[r²SCAN] NbLa2LiO6 in P2_1/c, No. 14: net magnetic moment = 0.00 μB per atom
[r²SCAN+rVV10] ZnK2O2 in Ibam, No. 72: net magnetic moment = 0.00 μB per atom